Computed values

1. Pd4CuSn in C2/m, (010) surface, 17.2 Å film: HSE06 calculated bandgap 0.00 eV
2. RuNi2Cu2Al5, (110) film, about 8 Å thick (on the ordered crystal's own axes), with Ti for the outermost Al: optB88-vdW calculated bandgap 0.00 eV
3. Ba5Ag in P4/mmm, (101) surface, 8.1 Å film: PBEsol calculated bandgap 0.00 eV
4. CdHg4Se3Te2 in Imm2, (100) surface, 4.5 Å film: HSEsol calculated bandgap 1.80 eV